Simulation summary

GGA-PBEsol predicts that the (11-20) surface of Sc4Pd2NiZn (R-3m) (9.2 Å film) has a surface energy σ of 1.3 J m⁻².
DFT-LDA predicts that In-site Sn (next to 2 As and 2 Sb) in monoclinic In₃Al₃As₄Sb₂ (Cm, #8) (1 in 9) (remark: doubtful: it includes the strain energy of another functional's geometry) has an energy of substitution of 0.7 eV.
BEEF-vdW gives Pt-site Mn in tetragonal PtAu₂Zn (I4̄m2, #119) (1 in 8) a density of states N(E) averaged over approximately EF ± 0.4 eV of 0.302 states/eV per atom, a spin polarisation of the electronic states near the Fermi level of -15.30 %, a total spin moment per cell of 4.124 μB and a largest on-site spin moment of 3.893 μB.
HSE predicts that the (110) surface of cubic TiAuAl (F4̄3m, #216) (12.8 Å film) has an electron affinity (EA) of 4.1 eV.